First-principles data

Q: What does LAK on r²SCAN geometries give for the metal with the most spin at an O vacancy (charge +1) in amorphous InGaZnO4 (remark: not checked against measurements; a learned potential made the glass; the isotropic part lacks core polarization; such forms are almost never the stable ones; some sites may ionize in a larger cell; some sites ionize in HSE06)?
A: The isotropic ⁶⁹Ga hyperfine coupling (mean over 25 sites where that is Ga) is 1783 MHz, the isotropic ⁶⁹Ga hyperfine coupling (lowest of 25 sites where that is Ga) is 808 MHz, the isotropic ⁶⁹Ga hyperfine coupling (highest of 25 sites where that is Ga) is 4725 MHz and the scatter (1σ) of the isotropic ⁶⁹Ga hyperfine coupling (over 25 sites where that is Ga) is 796 MHz.

Q: What does r2SCAN give for a Ga atom (neighbours O at 1.90, 2.01, 2.01, 2.05 and 2.18 Å; H at 1.73 Å; nearest metal Ga at 2.96 Å; 1.73 Å from the defect) at an O vacancy holding one H (charge 0; as H on metal; the missing O was bonded to 3 Ga; nearest metals Ga at 2.2 Å, Ga at 2.4 Å, Ga at 2.6 Å, Ga at 3.1 Å and Ga at 3.3 Å) in amorphous Ga2O3 (remark: not checked against measurements; a learned potential made the glass; this method's Ga and In couplings were 30 to 70% too small in two measured radicals; the isotropic part lacks core polarization; this form is never the stable one in HSE06)?
A: The isotropic ⁶⁹Ga hyperfine coupling is 45.5 MHz, the principal ⁶⁹Ga hyperfine value (smallest in size) is 43.1 MHz, the principal ⁶⁹Ga hyperfine value (middle in size) is 43.4 MHz and the principal ⁶⁹Ga hyperfine value (largest in size) is 49.9 MHz.

Task: estimate the r2SCAN result for a Ga atom (neighbours O at 1.77, 1.89 and 1.90 Å; nearest metal Ga at 2.51 Å; 2.41 Å from the defect) at an O vacancy holding one H (charge 0; as H on metal; the missing O was bonded to 3 Ga; nearest metals Ga at 1.7 Å, Ga at 1.8 Å, Ga at 2.4 Å, Ga at 3.4 Å and Ga at 3.7 Å) in amorphous GaZnO_x (Ga/Zn = 5/1) (remark: not checked against measurements; a learned potential made the glass; this method's Ga and In couplings were 30 to 70% too small in two measured radicals; the isotropic part lacks core polarization; this form is never the stable one in HSE06).
Answer: isotropic ⁶⁹Ga hyperfine coupling 560 MHz, principal ⁶⁹Ga hyperfine value (smallest in size) 495 MHz, principal ⁶⁹Ga hyperfine value (middle in size) 503 MHz and principal ⁶⁹Ga hyperfine value (largest in size) 682 MHz